Calculations on cubic Sc₃InN(111) on orthorhombic Zr₃N₄(100) with r2SCAN+rVV10 yield a minimum distance across the interface d_min of 2.11 angstrom and an interface dipole (ID) of 0.359 eV.
Calculations on cubic ScPt(110) on cubic RbCaF₃(110), fit 4 with r2SCAN+rVV10 yield a minimum distance across the interface d_min of 2.01 angstrom and an interface dipole (ID) of 1.01 eV.
With r2SCAN+rVV10, we obtain for R32 Ni3Se2(11-20) on R-3m LaSb5O12(10-14), fit 2 a minimum distance across the interface d_min of 1.83 angstrom and an interface dipole (ID) of -0.0546 eV.
Calculations on P4/mmm CoPt(001) on I41/amd TiO2(112) with r2SCAN+rVV10 yield a minimum distance across the interface d_min of 1.91 angstrom and an interface dipole (ID) of -1.12 eV.
Calculations on fcc Pt(100) on cubic SrTiO₃(100) with r2SCAN+rVV10 yield a minimum distance across the interface d_min of 2.14 angstrom.
With r2SCAN+rVV10, we obtain for P6/mmm ScB2(10-11) on Ia-3d Y3Al5O12(110) a minimum distance across the interface d_min of 1.51 angstrom.
With r2SCAN+rVV10, we obtain for Im-3m K(110) on Pnma GdGaO3(100) a minimum distance across the interface d_min of 2.69 angstrom and an interface dipole (ID) of -0.789 eV.
Calculations on C2/m NbAs2(10-1) on P21/c Ba3As14(011), fit 2 with r2SCAN+rVV10 yield a minimum distance across the interface d_min of 2.51 angstrom and an interface dipole (ID) of 1.10 eV.